Computed values

formula & space group & case & theory & result & experiment \\
\hline
strontium calcium fluoride SrCa2F6 & I4/mmm & (001)-plane biaxial strain: -1% & DFT (PBE) & cell length a 3.934 Å; unit-cell parameter c 17.05 Å; density 3.548 g cm⁻³; ⟨dNN⟩ 2.408 Å; minimum distance from F to its nearest neighbors 2.396 Å; maximum first-shell bond length around fluorine 3.034 Å & - \\
SnSSe & Cm & ε_[010] = +1%, uniaxial & PBE+D3(BJ) & cell length a 24.46 Å; lattice constant b 3.791 Å; unit-cell parameter c 6.483 Å; density 5.265 g cm⁻³; ⟨dNN⟩ 2.633 Å; minimum distance from Sn to its nearest neighbors 2.586 Å & - \\
strontium chromium carbide Sr5Cr2C6 & R-3m & - & DFT (PBE) & cell length a 5.744 Å; unit-cell parameter c 27.75 Å & - \\
barium titanium tin oxide BaTi2SnO6 & R32 & pressure: 6 GPa & DFT (PBEsol) & cell length a 5.513 Å; unit-cell parameter c 13.49 Å; density 6.280 g cm⁻³; ⟨dNN⟩ 2.094 Å; mean Sn-site bond distance (CN = 3) 2.633 Å & - \\
Li2NbBiO6 & R3 & - & DFT (PBEsol) & cell length a 5.346 Å; unit-cell parameter c 14.29 Å; density 5.800 g cm⁻³; ⟨dNN⟩ 2.015 Å; minimum distance from Bi to its nearest neighbors 2.071 Å; maximum first-shell bond length around bismuth 2.197 Å & - \\
ruthenium vanadium niobium oxide RuV2NbO8 & Cm & ε_[001] = +2.25%, uniaxial & DFT (PBEsol) & cell length a 12.08 Å; lattice constant b 3.847 Å; unit-cell parameter c 6.548 Å; density 4.855 g cm⁻³; ⟨dNN⟩ 1.833 Å; minimum distance from Nb to its nearest neighbors 1.794 Å & - \\
CdHgSTe & P3m1 & (0001)-plane biaxial strain: -2% & DFT (PBEsol) & cell length a 4.285 Å; unit-cell parameter c 7.290 Å; density 6.770 g cm⁻³; ⟨dNN⟩ 2.590 Å; minimum distance from Te to its nearest neighbors 2.748 Å; maximum first-shell bond length around tellurium 2.796 Å & - \\
ordered Hf0.5Zr0.5O2 & Pc & ε_[001] = +2.25%, uniaxial & DFT (PBEsol) & cell length a 5.103 Å; lattice constant b 5.139 Å; unit-cell parameter c 5.389 Å; density 7.963 g cm⁻³; ⟨dNN⟩ 2.070 Å; minimum distance from Hf to its nearest neighbors 2.031 Å & - \\
Na-Mg-Sc compound NaMg4Sc & F-43m & ε_[111] = +1.2%, uniaxial & DFT (PBEsol) & cell length a 8.422 Å; density 1.836 g cm⁻³; ⟨dNN⟩ 3.126 Å; minimum distance from Sc to its nearest neighbors 3.475 Å; maximum first-shell bond length around scandium 3.679 Å; mean transverse strain ε_trans -0.174 % & - \\
ordered Hf0.25Zr0.75O2 & C222 & (001)-plane biaxial strain: +2.25% & DFT (PBE) & cell length a 5.825 Å; lattice constant b 10.97 Å; unit-cell parameter c 5.536 Å; density 5.445 g cm⁻³; ⟨dNN⟩ 2.084 Å; minimum distance from Hf to its nearest neighbors 2.080 Å & - \\
Mn-Hg-Sn compound MnHg2Sn2 & Fmmm & - & DFT (PBEsol) & cell length a 6.098 Å; lattice constant b 8.172 Å; unit-cell parameter c 8.956 Å; density 10.32 g cm⁻³; ⟨dNN⟩ 2.613 Å & - \\
In2GaN3 & Cc & - & DFT (PBE) & cell length a 10.38 Å; lattice constant b 6.001 Å; unit-cell parameter c 6.549 Å; density 6.516 g cm⁻³; ⟨dNN⟩ 2.037 Å; β (conventional cell) 121.5 ° & - \\
indium gallium aluminum nitride In2GaAlN4 & Pm & - & DFT (PBE) & cell length a 5.529 Å; lattice constant b 3.367 Å; unit-cell parameter c 5.833 Å; density 5.847 g cm⁻³; ⟨dNN⟩ 1.982 Å; β (conventional cell) 90.04 ° & - \\
TiWGe & P-62m & at 3 GPa & r2SCAN meta-GGA & cell length a 7.000 Å; unit-cell parameter c 3.283 Å; density 10.88 g cm⁻³; ⟨dNN⟩ 2.582 Å; minimum distance from W to its nearest neighbors 2.485 Å; maximum first-shell bond length around tungsten 2.599 Å & - \\
Ga4TeSe2S & P3m1 & ε_[11-20] = -1%, uniaxial & PBE+D3(BJ) & cell length a 3.813 Å; unit-cell parameter c 16.02 Å; density 4.939 g cm⁻³; ⟨dNN⟩ 2.468 Å; minimum distance from Ga to its nearest neighbors 2.412 Å; maximum first-shell bond length around gallium 2.609 Å & - \\
magnesium cadmium tin oxide MgCdSn2O4 & Pm & pressure: 8 GPa & PBE+D3(BJ) & cell length a 4.913 Å; lattice constant b 3.334 Å; unit-cell parameter c 7.197 Å; density 6.229 g cm⁻³; ⟨dNN⟩ 2.053 Å; minimum distance from Cd to its nearest neighbors 2.170 Å & - \\
cobalt monoselenide & P63/mmc & ε_[0001] = -1.2%, uniaxial & DFT (PBEsol) & cell length a 3.562 Å; unit-cell parameter c 5.042 Å; density 8.265 g cm⁻³; ⟨dNN⟩ 2.412 Å; minimum distance from Co to its nearest neighbors 2.412 Å; maximum first-shell bond length around cobalt 2.521 Å & unstrained CoSe (NiAs type, P63/mmc): a = 3.61, c = 5.28 Å (composition may deviate from nominal), density 7.65 g/cm³ \\
zirconium tungsten molybdenum nitride ZrWMo2N4 & P2/m & (010)-plane biaxial strain: -2% & DFT (PBEsol) & cell length a 4.876 Å; lattice constant b 2.948 Å; unit-cell parameter c 5.628 Å; density 10.73 g cm⁻³; ⟨dNN⟩ 2.150 Å; minimum distance from N to its nearest neighbors 2.113 Å & - \\
GaAl2PAs2 & P3m1 & (0001)-plane biaxial strain: -2.4% & DFT (PBEsol) & cell length a 3.866 Å; unit-cell parameter c 9.833 Å; density 3.973 g cm⁻³; ⟨dNN⟩ 2.382 Å; minimum distance from P to its nearest neighbors 2.357 Å; maximum first-shell bond length around phosphorus 2.365 Å & - \\
SnMoS3Se & P3m1 & at 1.5 GPa & rVV10 & cell length a 3.558 Å; unit-cell parameter c 11.60 Å; density 5.088 g cm⁻³; ⟨dNN⟩ 2.551 Å; minimum distance from S to its nearest neighbors 2.495 Å; maximum first-shell bond length around sulfur 2.571 Å & - \\
strontium aluminum tantalate & P4/mmm & (110)-plane biaxial strain: +0.75% & r2SCAN meta-GGA & cell length a 3.938 Å; unit-cell parameter c 7.871 Å; density 6.519 g cm⁻³; ⟨dNN⟩ 2.094 Å; minimum distance from Ta to its nearest neighbors 1.969 Å; maximum first-shell bond length around tantalum 1.970 Å & - \\
platinum palladium silicide PtPdSi2 & Pmn21 & ε_[100] = -1%, uniaxial & DFT-LDA & cell length a 3.492 Å; lattice constant b 5.559 Å; unit-cell parameter c 5.982 Å; density 10.23 g cm⁻³; ⟨dNN⟩ 2.417 Å; minimum distance from Pd to its nearest neighbors 2.411 Å & - \\
yttrium gallium aluminum nitride YGaAl4N6 & Cm & (100)-plane biaxial strain: +4.5% & DFT (PBEsol) & cell length a 11.29 Å; lattice constant b 3.371 Å; unit-cell parameter c 7.958 Å; density 4.074 g cm⁻³; ⟨dNN⟩ 1.934 Å; minimum distance from Ga to its nearest neighbors 1.890 Å & - \\
Dy-Ir-Ni compound Dy2IrNi & Fm-3m & - & DFT (PBEsol) & cell length a 6.674 Å; density 12.87 g cm⁻³; ⟨dNN⟩ 2.890 Å & - \\
Cd2HgS2Se & P3m1 & (0001)-plane biaxial strain: +1.6% & DFT (PBE) & cell length a 4.332 Å; unit-cell parameter c 10.33 Å; density 5.625 g cm⁻³; ⟨dNN⟩ 2.608 Å; minimum distance from S to its nearest neighbors 2.576 Å; maximum first-shell bond length around sulfur 2.610 Å & - \\
ordered Mg0.5Zn0.5O & P3m1 & (11-20)-plane biaxial strain: +0.75% & DFT (PBE) & cell length a 3.312 Å; unit-cell parameter c 5.247 Å; density 4.083 g cm⁻³; ⟨dNN⟩ 2.000 Å; minimum distance from O to its nearest neighbors 1.989 Å; maximum first-shell bond length around oxygen 2.014 Å & - \\
strontium zirconium trioxide & Pm-3m & pressure: 20 GPa & DFT (PBEsol) & cell length a 4.000 Å; density 5.884 g cm⁻³; ⟨dNN⟩ 2.166 Å; mean Zr-site bond distance (CN = 6) 2.000 Å & SrZrO3 (cubic perovskite, Pm-3m) at ambient pressure: a = 4.154 Å; SrZrO3 (cubic, Pm-3m) at ambient pressure: density 5.48 g/cm³ (theoretical density) \\
bismuth aluminum oxide BiAlO3 & R3m & pressure: 2.5 GPa & DFT (PBEsol) & cell length a 5.327 Å; unit-cell parameter c 6.653 Å; density 8.653 g cm⁻³; ⟨dNN⟩ 1.941 Å & BiAlO3 (perovskite, R3c) at ambient pressure: density 8.201 g/cm³ (from unit-cell volume) \\
hafnium cobalt nickel silicide Hf2CoNi2Si4 & Imm2 & pressure: 3 GPa & DFT (PBE) & cell length a 3.865 Å; lattice constant b 6.474 Å; unit-cell parameter c 10.93 Å; density 7.837 g cm⁻³; ⟨dNN⟩ 2.394 Å; minimum distance from Ni to its nearest neighbors 2.348 Å & - \\
ordered Hf0.5Ti0.5Ge & Pmmn & - & DFT (PBE) & cell length a 3.817 Å; lattice constant b 7.542 Å; unit-cell parameter c 4.898 Å; density 8.753 g cm⁻³; ⟨dNN⟩ 2.668 Å & - \\
CsMnI3 & P63/mmc & - & DFT (PBE) & cell length a 8.370 Å; unit-cell parameter c 6.965 Å; density 4.468 g cm⁻³; ⟨dNN⟩ 3.163 Å; minimum distance from Cs to its nearest neighbors 4.186 Å; maximum first-shell bond length around cesium 4.289 Å & a = 8.18, c = 6.95 Å (single crystal, X-ray diffraction) \\
chalcopyrite zinc germanium diarsenide & I-42d & ε_[001] = +1%, uniaxial & DFT (PBE) & cell length a 5.738 Å; unit-cell parameter c 11.48 Å; density 5.059 g cm⁻³; ⟨dNN⟩ 2.485 Å; minimum distance from As to its nearest neighbors 2.484 Å; maximum first-shell bond length around arsenic 2.485 Å & unstrained ZnGeAs2 (chalcopyrite, I-42d): a = 5.672, c = 11.153 Å (298 K), density 5.32 g/cm³ \\